{"compound": "cesium strontium fluoride Cs₂SrF₄", "space_group": "No. 139", "system": "under 4 GPa", "method": "PBEsol", "average volume per atom [A^3/atom]": 21.3}
{"compound": "calcium magnesium telluride CaMgTe₂", "space_group": "No. 166", "method": "LDA", "average volume per atom [A^3/atom]": 27.9}
{"compound": "Hf-Au-Zn compound HfAu₄Zn", "space_group": "No. 65", "method": "PBEsol", "average volume per atom [A^3/atom]": 17.1}
{"compound": "Ti₄Pt₄In₂BiSb", "space_group": "No. 82", "method": "PET-OMAD-S (machine-learned potential)", "average volume per atom [A^3/atom]": 19.8}